TmFe4Al8 (I4/mmm): calculated and measured properties

### Lattice constant a
| source | value | notes |
|---|---|---|
| PBE | 8.669 Å | calculated |
| experiment | 8.695 Å | CeMn4Al8 type |

### Lattice constant c
| source | value | notes |
|---|---|---|
| PBE | 5.014 Å | calculated |
| experiment | 5.015 Å | CeMn4Al8 type |